First-principles data

At the MVS level, neutral antisite La on the Rh sublattice (La(Rh)) in tetragonal La4Rh (I4_1/amd, #141) (30-atom supercell) shows a near-Fermi-level density of states (DOS, window half-width ≈ 0.4 eV) of 1.155 states/eV per atom.

According to HSE06, B3AlNAs2P (Amm2) has a harmonic mean of the directional hole effective masses of 0.262 m_0 and a mixing energy relative to B3AlNP3 and B3AlNAs3 in the Amm2 structure of 35.80 meV/atom.

At the N12 level, a neutral interstitial C atom (C(i)) in tetragonal Al10Cu2MoW3 (P4/mmm, #123) (32-atom supercell) shows a near-Fermi-level density of states (DOS, window half-width ≈ 0.4 eV) of 0.252 states/eV per atom.

At the MACE-MPA-0 (machine-learned potential) level, neutral antisite Cu on the Al sublattice (Cu(Al)) (next to 10 Al and 2 Cu) in cubic Al7Cu (Fm-3m, #225) (64-atom supercell, Al-rich conditions) shows an energy of formation of -0.11 eV.

At the SCAN+rVV10 level, tetragonal Mo3Ta (P4/nmm, #129) (remark: doubtful: it includes the strain energy of another functional's geometry) shows a heat of formation of -0.14 eV atom⁻¹.

According to PBEsol, the tetragonal Cd4MnS4Se (1 0 0) surface (I-4, #82) (18.3 Å slab) has a magnetic moment per atom of 0.50 Bohr magnetons per atom.

At the r²SCAN level, orthorhombic Al2CoO8Te (Cmmm, #65) shows a unit-cell parameter a of 6.136 Å, a lattice parameter b of 6.355 Å, a c-axis lattice parameter of 5.802 Å, a mass per unit volume of 5.409 g/cm3, a mean nearest-neighbour (NN) spacing of 1.876 Å and a shortest interatomic distance of 1.837 Å.

According to GAM, the tetragonal SiTaZr (0 0 1) surface (I4/mmm, #139) (7.3 Å slab) (remark: doubtful: the k-mesh, or the interpolation on it, may be too coarse) has a work function Φ of 3.00 eV.

According to HSE06, the orthorhombic GeMn5 (1 0 0) surface (Cmmm, #65) (3.7 Å slab) (remark: doubtful) has a work function Φ of 4.02 eV.

According to HISS, triclinic IrLa6P2Se3 (P-1, #2) has a near-Fermi-level density of states (DOS, window half-width ≈ 0.4 eV) of 0.436 states/eV per atom.

At the MACE-MPA-0 (machine-learned potential) level, a Zn atom occupying an In lattice site (Zn(In)) in monoclinic I4InNaRb2 (P2/m, #10) (1 of 4 replaced) shows a substitution energy E_sub of 1.22 eV.

According to r²SCAN, the (001) surface of Nb4Au (C2/m) (16.2 Å film) has a near-Fermi-level density of states (DOS, window half-width ≈ 0.2 eV) of 0.917 states/eV per atom.

According to r²SCANh, NiAs-type BaO (P63/mmc) has a computed largest spacing between adjacent energy levels near the Fermi level of 3.641 eV and a computed ε(lowest unoccupied) − ε(highest occupied) of 3.641 eV. Experimentally, BaO (Fm-3m) has a band gap of 4.2 eV (single crystal).

At the HSE06 level, the (001) surface of Mg4YPt2 (P42/mnm) (8.9 Å film) (remark: doubtful) shows a near-Fermi-level density of states (DOS, window half-width ≈ 0.2 eV) of 0.387 states/eV per atom.

At the HISS level, the trigonal HgS4Zn3 (11-20) surface (P3m1, #156) (9.6 Å slab) shows a computed Eg of 3.08 eV.

According to PET-OMat-S (machine-learned potential), the monoclinic CrP2 (1 0 0) surface (C2/m, #12) (14.1 Å slab) has a surface formation energy of 1.28 J/m².

According to HISS, the orthorhombic Al3As4Ga2Sb (0 1 0) surface (Imm2, #44) (8.2 Å slab) (remark: doubtful: it includes the strain energy of another functional's geometry) has a surface formation energy of 0.77 J/m².

At the HSE06 level, the hexagonal AgAlGa3 (10-10) surface (P6_3mc, #186) (10.2 Å slab) shows a computed Eg of 0.00 eV.

At the HSE06 level, MgZrSe2 (P63/mmc) (remark: doubtful) shows a harmonic mean of the directional hole effective masses of 0.338 m_0.

According to HSE06, the monoclinic Te2Zr (0 0 1) surface (C2/m, #12) (14.5 Å slab) has a work function Φ of 4.51 eV.

At the HSE06 level, orthorhombic O8TiZr3 (Cmmm, #65) shows a heat of formation of -3.44 eV atom⁻¹.

According to PBEsol, a Zr atom occupying a K lattice site (Zr(K)) in monoclinic KNbO3 (Pm, #6) (1 of 6 replaced) (remark: doubtful: the moment doesn't fit the electron count, so bands are partly filled on this k-mesh) has a total spin magnetic moment of the cell of 0.651 Bohr magnetons and a maximum atom-resolved spin moment of 0.059 Bohr magnetons.

At the SCAN+rVV10 level, the cubic KNa2P (1 1 0) surface (Fm-3m, #225) (10.1 Å slab) shows an ionization energy of 2.69 eV.

At the HSE06 level, a (110) film of Au5CuSn4 (≈12 Å thick, Sn → Ag substitution at the outermost Sn sites) shows a work function Φ of 4.37 eV.